{"compound": "AlCoCa2O5", "space_group": "P1, No. 1", "method": "r2SCAN+U shifted to the HSE06 gap", "refractive index at 589 nm nearly normal to the ab plane": 2.12, "principal refractive index at 589 nm (28° from a)": 2.73, "refractive index at 589 nm for light polarized at 29° to b": 3.00}
{"compound": "ZrGaBiO5", "space_group": "C2/c, No. 15", "method": "r2SCAN shifted to the HSE06 gap", "589 nm refractive index for polarization 20° off the c-axis": 2.21, "refractive index n along [010] at λ = 589 nm": 2.28, "principal refractive index at 589 nm (43° from a)": 2.30}
{"compound": "C5H13Cl3N2Zn", "space_group": "P2_1, No. 4", "method": "r2SCAN+rVV10 shifted to the HSE06 gap", "refractive index n along [010] at λ = 589 nm": 1.62, "589 nm refractive index for polarization 36° off the c-axis": 1.65, "principal refractive index at 589 nm (51° from a)": 1.66}
{"compound": "ZrSm2Rb2Se6", "space_group": "C2/m, No. 12", "method": "r2SCAN+rVV10 shifted to the HSE06 gap", "index of refraction at 589 nm for light polarized perpendicular to the ab-plane": 2.40, "RI at 589 nm (along a)": 2.74, "refractive index n along [010] at λ = 589 nm": 2.75}
{"compound": "CeCaRbCl6", "space_group": "P-31c, No. 163", "method": "r2SCAN+U shifted to the HSE06 gap", "ordinary refractive index at 589 nm": 1.55, "real part of the refractive index for E ∥ c at 589 nm": 1.54}
{"compound": "InAgLi2Cl6", "space_group": "R3, No. 146", "method": "r2SCAN shifted to the HSE06 gap", "ordinary refractive index at 589 nm": 1.87, "real part of the refractive index for E ∥ c at 589 nm": 1.86}
{"compound": "V3SrK2F12", "space_group": "C2/m, No. 12", "method": "r2SCAN+U shifted to the HSE06 gap", "589 nm refractive index for polarization 49° off the c-axis": 0.96, "refractive index n along [010] at λ = 589 nm": 1.29, "principal refractive index at 589 nm (10° from a)": 1.49}
{"compound": "PaAcSr2O6", "space_group": "P2_1/c, No. 14", "method": "r2SCAN shifted to the HSE06 gap", "refractive index at 589 nm nearly normal to the ab plane": 1.90, "refractive index n along [010] at λ = 589 nm": 1.92, "principal refractive index at 589 nm (6° from a)": 1.93}